Calculations on the (1 0 0) surface of ZrHfO4 in No. 119 (thickness t = 8.0 Å) with GGA-PBEsol yield an electron affinity (EA) of 2.90 eV. With GGA-PBE, we obtain for the (0 0 1) surface of Ti3CN2 in No. 71 (thickness t = 13.6 Å) a computed energy gap of 0.00 eV. With SevenNet-0+D3(BJ) (machine-learned potential), we obtain for InGa2Al2P5 in No. 44 a K0 of 82 GPa. With GGA-PBE, we obtain for alpha-cristobalite SiO2 in No. 92 a computed largest Eg near the Fermi energy of 5.848 eV and a computed highest occupied to lowest unoccupied eigenvalue gap of 5.848 eV. In experiments on SiO2 (amorphous, fused silica), the band gap is 9.0 eV (298 K).